| compound | symmetry | system | method | remark | result |
|---|---|---|---|---|---|
| Zn2STe | P3m1 | +1% uniaxial strain along [11-20] | PBEsol | - | energy relative to the unstrained cell 0.534 meV/atom; uniaxial stress, positive in tension 0.727 GPa |
| gallium(III) arsenide | - | under biaxial strain of +2% in the (110) plane | Tersoff (force field) | - | energy relative to the unstrained cell 7.700 meV/atom; mean in-plane stress, positive in tension 2.703 GPa |
| NaBrF2 | P63/mmc | -0.5% uniaxial strain along [0001] | rSCAN | - | energy relative to the unstrained cell 0.137 meV/atom; uniaxial stress, positive in tension -0.270 GPa |
| K3In2Br5 (potassium indium bromide) | I4/mmm | [110]–[001] shear strain: +3.38% | PBEsol | - | energy relative to the unstrained cell 0.453 meV/atom; shear stress 0.125 GPa |
| HgS3TeZn3 | R3m | -0.8% [1-100] uniaxial strain | PBEsol | doubtful: the cells may differ in a second way, such as a distortion that only some of them made, so their differences needn't come from the stated change | energy relative to the unstrained cell -0.600 meV/atom; uniaxial stress, positive in tension 0.114 GPa |
| Ga2PSb | P3m1 | -0.5% [1-100] uniaxial strain | PET-OMat-S (machine-learned potential) | - | energy relative to the unstrained cell 0.135 meV/atom; uniaxial stress, positive in tension -0.371 GPa |
| As2Ga3N | I-4m2 | under biaxial strain of +0.5% in the (001) plane | PBEsol | - | energy relative to the unstrained cell 0.400 meV/atom; mean in-plane stress, positive in tension 0.715 GPa |
| TiCu3 | Pmmn | -1.5% uniaxial strain along [100] | PET-OMAD-S (machine-learned potential) | - | energy relative to the unstrained cell 2.000 meV/atom; uniaxial stress, positive in tension -3.406 GPa |
| ferroelectric LN | R3c | under biaxial strain of +0.5% in the (11-20) plane | r2SCAN | - | energy relative to the unstrained cell 0.411 meV/atom; mean in-plane stress, positive in tension 1.243 GPa |
| R-Nb2O5 | C2/m | +2% uniaxial strain along [010] | LDA | - | energy relative to the unstrained cell 3.823 meV/atom; uniaxial stress, positive in tension 4.551 GPa |
| germanium(IV) sulfide | Fdd2 | [001]–[010] shear strain: +4.5% | r2SCAN | - | energy relative to the unstrained cell 1.139 meV/atom; shear stress 0.274 GPa |
| Mg2S4TeZn3 | R3m | under biaxial strain of +0.75% in the (0001) plane | PBEsol | - | energy relative to the unstrained cell 0.883 meV/atom; mean in-plane stress, positive in tension 0.843 GPa |
| CaCo2O6 (calcium cobalt oxide) | P-31m | +1.5% [11-20] uniaxial strain | PET-OMat-S (machine-learned potential) | - | energy relative to the unstrained cell 1.009 meV/atom; uniaxial stress, positive in tension 1.720 GPa |
| GaInPSb | Pmm2 | under biaxial strain of +1% in the (100) plane | r2SCAN | - | energy relative to the unstrained cell 1.946 meV/atom; mean in-plane stress, positive in tension 1.215 GPa |
| CGe2PbSi2 | P3m1 | under biaxial strain of +1% in the (11-20) plane | PET-OMat-S (machine-learned potential) | - | energy relative to the unstrained cell 2.081 meV/atom; mean in-plane stress, positive in tension 1.554 GPa |
| MgLaCuP2 | P3m1 | -1.6% biaxial strain in the (11-20) plane | LDA | - | energy relative to the unstrained cell 5.641 meV/atom; mean in-plane stress, positive in tension -2.911 GPa |
| Na2HgSe2 (sodium mercury selenide) | I4/mmm | +1.6% (001) biaxial strain, out-of-plane dimension fixed | r2SCAN | - | energy relative to the unstrained cell 2.356 meV/atom; mean in-plane stress, positive in tension 0.765 GPa |
| Al3Ga3P2Sb4 | P3m1 | +1.5% strain along the [11-20] axis, no transverse cell relaxation | LDA | - | energy relative to the unstrained cell 1.730 meV/atom; uniaxial stress, positive in tension 1.553 GPa |
| NbAsP | C2/m | +1.2% shear strain between [001] and [010] | N12 | - | energy relative to the unstrained cell 0.852 meV/atom; shear stress 1.443 GPa |
| S2SeTe2Zn5 | Cm | under biaxial strain of +1% in the (001) plane | PBEsol | - | energy relative to the unstrained cell 1.363 meV/atom; mean in-plane stress, positive in tension 0.940 GPa |
| Zr2Pt2GaSb (zirconium platinum gallium antimonide) | I-42d | +2.4% strain along the [110] axis, no transverse cell relaxation | r2SCAN | - | energy relative to the unstrained cell 8.565 meV/atom; uniaxial stress, positive in tension 5.391 GPa |
| α-GeTe | R3m | +0.75% shear strain between [0001] and [1-100] | SCAN | - | energy relative to the unstrained cell 0.261 meV/atom; shear stress 0.394 GPa |
| InAl2N3 | P-3m1 | +0.8% uniaxial strain along [11-20] | r2SCAN | - | energy relative to the unstrained cell 0.705 meV/atom; uniaxial stress, positive in tension 3.089 GPa |
| wurtzite boron nitride | - | under biaxial strain of -1% in the (11-20) plane | PBEsol | - | energy relative to the unstrained cell 4.089 meV/atom; mean in-plane stress, positive in tension -10.82 GPa |
| CsPbBr3 | R-3c | -3% biaxial strain in the (0001) plane | LDA | - | energy relative to the unstrained cell 6.469 meV/atom; mean in-plane stress, positive in tension -0.868 GPa |
| white tin (tin) | - | under biaxial strain of -0.8% in the (100) plane | MACE-MPA-0 (machine-learned potential) | - | energy relative to the unstrained cell 0.812 meV/atom; mean in-plane stress, positive in tension -0.588 GPa |
| GaAl4N5 (gallium aluminum nitride) | I4/m | +1.5% strain along the [001] axis, no transverse cell relaxation | r2SCAN | - | energy relative to the unstrained cell 2.376 meV/atom; uniaxial stress, positive in tension 6.183 GPa |
| AlB4N5 | I-4 | under biaxial strain of +1.5% in the (001) plane | rSCAN | - | energy relative to the unstrained cell 6.183 meV/atom; mean in-plane stress, positive in tension 9.945 GPa |
| orthorhombic zinc germanium nitride | Pna2_1 | +2% strain along the [100] axis, no transverse cell relaxation | r2SCAN | - | energy relative to the unstrained cell 4.638 meV/atom; uniaxial stress, positive in tension 6.468 GPa |
| C2GeSi | P-6m2 | +1.5% [1-100] uniaxial strain | rev-vdW-DF2 | - | energy relative to the unstrained cell 4.348 meV/atom; uniaxial stress, positive in tension 6.207 GPa |
| Cu2Se2SiTe2Zn | Fmm2 | +2% strain along the [001] axis, no transverse cell relaxation | PBEsol | - | energy relative to the unstrained cell 2.503 meV/atom; uniaxial stress, positive in tension 1.704 GPa |
| intermetallic MnAlSn | Pnma | under biaxial strain of -1.6% in the (001) plane | PET-OMat-S (machine-learned potential) | - | energy relative to the unstrained cell 2.177 meV/atom; mean in-plane stress, positive in tension -1.367 GPa |